Crystal, Symmetry, Theory, Remark, Result
NiSeI, Pmmn, r2SCAN+rVV10, -, maximum on-site magnetic moment 0.48 μB; μ0M 0.00 T; Fermi-level spin polarization magnitude 0.0 %; magnetic energy difference ΔE = E_other − EFM (lowest-energy other order) -8 meV per magnetic atom
hexagonal IrSc6Te2, P-62m, r²SCAN, the magnetic order is undecided, maximum on-site magnetic moment 0.08 μB; μ0M 0.05 T; Fermi-level spin polarization magnitude 6 %; magnetic energy difference ΔE = E_other − EFM (lowest-energy other order) 1 meV per magnetic atom
orthorhombic MnLiS2, Pmmn, r²SCAN, -, maximum on-site magnetic moment 3.56 μB; μ0M 0.00 T; magnetic energy difference ΔE = E_other − EFM (lowest-energy other order) -68 meV per magnetic atom
rhombohedral Mn4KAs3, R-3m, r2SCAN+rVV10, -, maximum on-site magnetic moment 4.09 μB; μ0M 0.00 T; magnetic energy difference ΔE = E_other − EFM (lowest-energy other order) -311 meV per magnetic atom